Simulation summary

- Ga3MgLa3Ge2O14 in #150: DFT-r2SCAN enthalpy of formation -2.68 eV atom⁻¹
- Al2GaIr4RbSi in #129: DFT-r2SCAN enthalpy of formation -0.67 eV atom⁻¹
- Zr6Ga2C3Bi2 in P-3m1: r2SCAN+rVV10 enthalpy of formation -0.78 eV atom⁻¹
- delafossite copper aluminum oxide in #166: DFT-r2SCAN enthalpy of formation -2.30 eV atom⁻¹
- B6TeO12 in R-3: DFT-r2SCAN enthalpy of formation -2.18 eV atom⁻¹
- CuBS2 in Pca21: r2SCAN+rVV10 enthalpy of formation -0.46 eV atom⁻¹
- GaRu3Ge2 in #19: DFT-r2SCAN enthalpy of formation -0.28 eV atom⁻¹
- GaGd in #63: DFT-r2SCAN enthalpy of formation -0.70 eV atom⁻¹
- PdO2 in Pnnm: r2SCAN+rVV10 enthalpy of formation -0.48 eV atom⁻¹
- SnF2 (stannous fluoride) in #107: DFT-r2SCAN enthalpy of formation -2.29 eV atom⁻¹; vs experimental value: SnF2 (C2/c): formation enthalpy -648.5 kJ/mol (298.15 K)
- Hf2N2Po in Immm: r2SCANh enthalpy of formation -1.55 eV atom⁻¹
- CdLiCsSe2 in #119: r2SCAN+rVV10 enthalpy of formation -1.25 eV atom⁻¹
- Sn3Na2ON2 in #8: r2SCAN+rVV10 enthalpy of formation -0.44 eV atom⁻¹
- Au4Pt23Mg7 in #65: DFT-r2SCAN enthalpy of formation -0.50 eV atom⁻¹
- Al9Ru2Ba in #191: DFT-r2SCAN enthalpy of formation -0.47 eV atom⁻¹
- In2Mg9O12 in #12: HSEsol enthalpy of formation -2.58 eV atom⁻¹